{"formula": "3C-SiC (F-43m) with N on 1.56% of the C sites (7.6×10²⁰ cm⁻³)", "case": "periodic array of neutral dopants, at the undoped r2SCAN lattice, no spin-orbit coupling", "xc": "LAK on r²SCAN geometries", "remark": "not checked against measurements", "Fermi level position above the conduction band edge of the undoped host in the rigid-band approximation (RBA) at the same electron count [eV]": 0.410, "rigid-band density of states at the Fermi level of the undoped host at the same electron concentration [per eV per cm³]": 3e+21}
{"formula": "gas-phase dissociation RhCp(CO)(NMe3) → RhCp(NMe3) + CO", "xc": "B2GP-PLYP-D3(BJ)//ωB97X-D3(BJ)", "remark": "not checked against measurements", "bond dissociation energy at 0 K [eV]": 2.61}
{"formula": "unsupported (100) nanosheet comprising 2 cationic layers of orthorhombic Pca21-Hf₀.₅Zr₀.₅O₂", "case": "c as the polar axis, Hf and Zr alternating plane by plane, 2 O removed from each face of the 26 Å² slab cell with 2 F added for each one", "xc": "r²SCAN+rVV10", "remark": "not checked against measurements; the k-mesh can miss a band edge", "electron affinity E_vac − E_C (bulk E_C, surface with positive bound polarization charge) [eV]": 5.19, "χ (bulk CBM, P⁻ surface) [eV]": 5.13}
{"formula": "α-AlF₃(011̄2) carrying one AlF₃ adspecies", "case": "reaction Al* + 3 F* + 2 C2H6(g) → AlF(C2H5)2(g) + 2 HF(g) at the added Al atom (originally bonded to 5 F), surface area of 1.92 nm² per cell", "xc": "RPBE//r²SCAN+rVV10", "remark": "r2SCAN+rVV10 missed its lab check on which materials etch", "energy of the overall reaction per atom removed [eV]": 5.61}
{"formula": "H–Si(100)-2×1 (two H per dimer, one on each Si)", "case": "ordered monolayer of the alkene C8H3F5 (Si-H* + R-CH=CH2 → Si-CH2CH2R*, R = pentafluorophenyl), 3.38 molecules per square nanometre, with 2 in the computational cell", "xc": "rev-vdW-DF2", "remark": "this kind of calculation missed its lab check; such tilts were far too large", "average cant angle of the tails, measured from the surface normal [deg]": 27}
{"formula": "methylated a-SiO₂ (SiOCH model) with 2.8 Si-CH₃ and 1.4 OH per nm²", "case": "reaction O-H* + BuCCH → O-(BuCCH·H)* (BuCCH = 1-hexyne), A = 1.45 nm² per cell", "xc": "r²SCAN+rVV10", "remark": "not checked against measurements; one patch of a glass that a learned potential made; the slab may have a lower form", "final-state energy with products adsorbed, relative to reactants at infinite separation [eV]": -1.81}
{"formula": "clean InP(110) slab", "case": "etch step *InF + F2(g) → *InF-F + F (on 1 P) (F2 splitting its F-F bond; once the site has reacted with 1 F2), surface area of 1.47 nm² per cell", "xc": "ωB97M-V//r²SCAN+rVV10", "remark": "not checked against measurements; a barrierless path may exist; a higher saddle may lie on the way; a lower path may exist; the saddle covers only a later part of the step", "reaction barrier with respect to the path's starting point [eV]": 0.13, "transition state energy with respect to the separated reactants [eV]": -5.85}
{"formula": "dissociation of aqueous [BF(OH)₂(H₂O)] into H⁺ and [BF(OH)₃]⁻", "xc": "r²SCAN-D4/SMD//B3LYP-D4 with 12 explicit outer waters", "remark": "the same calculation in ωB97M-V/SMD missed its lab check; the method's mean absolute error on like measurements is 2.6 log units", "pKa value at 25 °C": 2.4}
{"formula": "AlN(10-10), with one F on each top Al and one H on each top N, after adsorbing 6.5 HF per nm²", "case": "removal of one surface atom as AlF3(g), surface area of 0.93 nm² per cell", "xc": "r²SCAN+rVV10", "remark": "not checked against measurements; a rebuilt layer, which a real surface needn't reach; an upper bound", "E_rem, lowest value among the sites found, any ligands sourced from the surface [eV]": 3.31}
{"formula": "bare Ru(0001)", "case": "C atom (bonded to 3 F, and to Ru of the surface) of intact adsorbed CF3, coverage 0.99 per nm²", "xc": "r²SCAN on r²SCAN+rVV10 geometries", "ground-state partial charge on C from Bader analysis [e]": 1.48, "Bader charge on core-ionised C, counting the hole's positive charge [e]": 0.77, "Bader electron gain ΔN of the adsorbate in response to core ionization (overestimates the transferred charge)": 0.69}
{"formula": "zinc-blende GeSi", "sg": "F4̄3m, No. 216", "case": "Cr_Si, ordered host lattice, charge-neutral defect with 2 unpaired electron spins, N_defect = 1 x 10^20 cm^-3", "xc": "PBEsol (partly with r²SCAN force constants) + T-matrix and Boltzmann transport", "remark": "the same calculation in r2SCAN missed its lab check; leaves out scattering by the defect's spin or reorientation; from a small supercell, whose images affect the defect strongly; the real, disordered material conducts heat much less well", "phonon thermal conductivity at 200 K [W m-1 K-1]": 63.6, "phonon thermal conductivity at 400 K [W m-1 K-1]": 36.1, "phonon thermal conductivity at 600 K [W m-1 K-1]": 26.3}
{"formula": "AlNi", "sg": "Pm3̄m, No. 221", "case": "[110] tensile deformation with full transverse and shear relaxation", "xc": "r²SCAN", "remark": "past the first instability in r2SCAN", "ε_trans along [001] at ε_axial = +10% [%]": -4.9, "ε_trans along [001] at ε_axial = +12.5% [%]": -5.6, "ε_trans along [001] at ε_axial = +15% [%]": -6.3, "ε_trans along [001] at ε_axial = +17.5% [%]": -6.8, "ε_trans along [001] at ε_axial = +20% [%]": -7.1, "ε_trans along [001] at ε_axial = +22.5% [%]": -7.5}
{"formula": "H/Si(001)-(2×1) with one subsurface C atom under the active site", "case": "reaction GeH4(g) + H* → GeH3* + H2(g) (exchange with a surface group; the molecule's Ge atom gives one of its own H atoms to the leaving group, and takes the surface's) at a surface Si atom, A = 2.36 nm² per surface cell", "xc": "r²SCAN+rVV10", "remark": "not checked against measurements", "precursor-state adsorption energy before reaction (negative = bound) [eV]": -0.20, "reaction energy after desorption of the gaseous product, relative to the separated reactants [eV]": -0.26, "reaction energy ΔE, separated reactants → adsorbed products (before desorption) [eV]": -0.29, "desorption energy E_des (gaseous product) [eV]": 0.03}
{"formula": "Ca-doped polar orthorhombic ZrO₂ (Pca2₁) with Ca on 3.12% of cation sites and charge-compensating vacancies on 1.56% of O sites", "case": "polar-phase (001) in-plane lattice, ε_∥ = -3%, this phase in its lowest-energy epitaxial orientation, single quasirandom Zr₃₁CaO₆₃ supercell", "xc": "r²SCAN+rVV10", "remark": "not checked against measurements", "shortest edge length of the pseudo-cubic unit cell [angstrom]": 4.913, "intermediate pseudocubic lattice parameter [angstrom]": 5.115, "longest pseudocubic lattice constant [angstrom]": 5.334}
{"formula": "gaseous CF2CFCF2", "case": "name: pentafluoroallyl radical", "xc": "B2GP-PLYP-D3(BJ)//ωB97X-D3(BJ)", "remark": "not checked against measurements", "vertical IE [eV]": 8.06, "vertical first electron affinity [eV]": 0.18, "vertical detachment energy of the anion [eV]": 2.37}
{"formula": "wurtzite-type Al₀.₆₇Sc₀.₃₃N(0001) capacitor with Ti-terminated TiN(111) electrodes at zero bias", "case": "12-cation-layer film, minority cations ordered in zigzag chains, rocksalt TiN electrodes strained to the film lattice, monodomain with sharp interfaces, at the contact where P points toward the electrode", "xc": "r²SCAN+rVV10", "remark": "not checked against measurements; the electrode is strained by up to 5.6%", "surface density of contacts between the film's Sc and the electrode's Ti [per nm²]": 25.3, "shortest Sc(film)–Ti(electrode) distance [angstrom]": 2.77, "mean contact distance between the film's scandium and the electrode's titanium atoms [angstrom]": 3.68, "surface density of contacts between the film's Al and the electrode's Ti [per nm²]": 21.7, "shortest Al(film)–Ti(electrode) distance [angstrom]": 2.99, "mean contact distance between the film's aluminum and the electrode's titanium atoms [angstrom]": 3.01}